Simulation summary

Titanium at the calcium position in davemaoite (calcium metasilicate) (No. 221) (substituted fraction x = 1/8) was studied in mBEEF, where its net spin moment of the cell equals 2 μB and its largest spin moment on one atom equals 1.724 μB. A neutral calcium vacancy (site 3 of 3) in BaCa6Mg2 (No. 123) (36-atom supercell, elemental reference states) was studied in HSE06 (remark: doubtful: it includes the strain energy of another functional's geometry), where its formation energy equals 1.03 eV. Within r²SCAN+rVV10, gold at the zinc position in AgAlS4Zn2 (No. 121) (substituted fraction x = 1/8) is found to have a calculated widest gap near the Fermi level of 1.870 eV and a calculated gap between filled and empty levels of 0.085 eV. Silver at the germanium position in orthorhombic copper germanate (substituted fraction x = 1/8) was studied in PBEsol+DMFT (remark: not the ground state), where its largest lasting moment of a d shell in the paramagnet equals 0.957 μB and its largest instantaneous moment of a d shell equals 0.987 μB. Bi substituting for Mg in Mg2AgInS4 (I-42m) (1 in 10) was studied in AM05 (remark: doubtful), where its net spin moment of the cell equals 0.279 μB and its largest spin moment on one atom equals 0.092 μB. BClO3Sn2 (No. 150) was studied in HSE06, where its volume equals 18.5 Å³ per atom. Within PBEsol, chlorine at the sulfur position (5-fold site) in AuLaS2 (No. 57) (substituted fraction x = 1/16) is found to have a calculated widest gap near the Fermi level of 0.998 eV and a calculated gap between filled and empty levels of 0.000 eV. Within r2SCAN, BaO8Ru2 (No. 12) is found to have a lattice constant a of 10.79 Å, a lattice constant b of 5.321 Å, a lattice constant c of 6.746 Å, a density of 4.309 g/cm³, a mean distance to the nearest neighbour of 1.816 Å and a β of the conventional cell of 111.6 °. Within r²SCAN+rVV10, In substituting for Zn in SrZn2 (P6/mmm) (1 in 24) is found to have a density of states within about 0.4 eV of the Fermi level of 0.657 states/eV per atom. In6Sn (No. 148) was studied in PBEsol, where its lattice constant a equals 14.05 Å, its lattice constant c equals 3.186 Å, its density equals 7.391 g/cm³, its mean distance to the nearest neighbour equals 3.181 Å and its shortest distance between two atoms equals 3.181 Å. Within r2SCAN, HfPo (No. 194) is found to have a density of states within about 0.4 eV of the Fermi level of 0.407 states/eV per atom. Within HSE12, MoNb2 (No. 139) is found to have a calculated band gap of 0.00 eV.